First-principles data

| Crystal | System | Functional | Remark | Result |
|---|---|---|---|---|
| dissociation SiHCl₃* → SiCl₃* + H* on the mixed Ru/Si-terminated RuSi(110) surface (CsCl structure) precovered with 16.5 Ru atoms per nm² | supercell area of 0.97 nm² | r²SCAN+rVV10//rev-vdW-DF2 | the same calculation in rev-vdW-DF2 missed its lab check on clean surfaces' barriers; the program warned about an electronic state; an adsorbed state may be short-lived; it may split as it lands; the saddle is mainly another motion than the bond's breaking | activation energy (Ea) relative to the adsorbed reactant state 0.13 eV |
| SiHF₂* dissociation to SiHF* + F* at the (100) surface of iridium | - | optB88-vdW//rev-vdW-DF2 | the same calculation in rev-vdW-DF2 missed its lab check; only an estimate, as no saddle converged; further bonds break past the saddle | activation energy (Ea) relative to the adsorbed reactant state 0.77 eV |
| Rh(hfac)(CO)₂* → Rh(CF₃C(O)CC(CF₃)O)(CO)₂* + H* step on a rhodium(211) surface precovered with 5.6 CO per nm² | 1.78 nm² cell, hfac: hexafluoroacetylacetonate | rev-vdW-DF2 | this method missed its lab check on clean surfaces' barriers | activation energy (Ea) relative to the adsorbed reactant state 0.98 eV; ETS relative to the gas-phase reactant -1.50 eV |
| H loss from adsorbed cyclo[C(CH₃)(SiH₂)CHCHCHCH] to give adsorbed cyclo[C(CH₃)(SiH)CHCHCHCH] and adsorbed H on Sc/Si-terminated ScSi(010) (axes ordered c < a < b) | - | rev-vdW-DF2 | this method missed its lab check | activation energy (Ea) relative to the adsorbed reactant state 0.54 eV |